Calculated properties

Crystal, Space group, Case, Method, Calculated bandgap [eV], expt.
Ag2CdGeS4, I-4, +0.75% biaxial strain in the (001) plane, LMBJ, 1.96, "unstrained Ag2CdGeS4 (orthorhombic, Pna2_1, Pna21): band gap 2.32 eV"